Computed values

r²SCAN run on InAgCuHo in F-43m, no. 216 finished: mass density = 9.73 g/cm3, energy above the convex hull of competing phases = 46 meV per atom, electronic density of states at the Fermi level N(EF) = 0.33 per eV per atom
r²SCAN run on KCu2S2 in P-3m1 finished: net magnetization = 0.00 μB/atom
r²SCAN run on ZrH3 in Fm-3m finished: volume per atom = 7.0 Å^3/atom
r²SCAN run on ordered TlW0.5Mo0.5O4 in P3, no. 143 finished: clamped-ion permittivity ε∞ computed with the r2SCAN functional = 3.73
r²SCAN run on Rh6YbSi4 in P-6m2, no. 187 finished: net magnetization = 0.00 μB/atom
r²SCAN run on barium zincate (BaZnO2) in Cmcm, no. 63 finished: calculated EP at the smallest direct gap = 0.00 eV
r2SCAN+rVV10 run on Be2LiO2 in R-3m, no. 166 finished: formation enthalpy = -2.14 eV atom⁻¹
PBEsol, quasi-harmonic to first order run on Y2Hg3Pb3 in Pmmm finished: PBEsol coefficient of linear thermal expansion (CLTE) at 300 K, averaged over the three axes = 20.4 ppm/K, thermodynamic Gruneisen parameter γth from PBEsol at T = 300 K = 2.34, PBEsol temperature derivative of pressure at constant volume at 300 K = 3.88 MPa/K
r2SCAN+U, harmonic run on Li2NiCoO4 in P2/m finished: lowest ω_opt(Γ) (r2SCAN+U, < 0 if imaginary) = 211 1/cm, ω_max(Γ) (r2SCAN+U, no LO-TO splitting) = 607 1/cm, lowest phonon frequency at cell-doubling wave vectors (r2SCAN+U, negative if imaginary) = -112 1/cm, largest imaginary phonon frequency (r2SCAN+U, reported as negative, 0 if none) = -112 1/cm, maximum phonon frequency (r2SCAN+U) = 659 1/cm
r²SCAN run on InBi2S4Cl in C2/m, no. 12 finished: me* = 0.28 m0
GGA-PBEsol run on NbO2 in Pbcn, wavelength: 633, thickness: 200 finished: a* value = 2, colour coordinate b* = 29, chroma C* = 29, flat-surface solar absorptance = 54 %, visible light transmission (VLT) at 200 nm film thickness = 0.0 %, spectral width of the hyperbolic region = 0.00 eV
r2SCAN with independent particles and HSE06's gap, at long wavelengths run on ZnAl2S4 in R-3m, gap: HSE06, wavelength: 589, thickness: 500 finished: index of refraction n(λ → ∞) at the independent-particle level = 2.26, long-wavelength birefringence in the independent-particle approximation = 0.062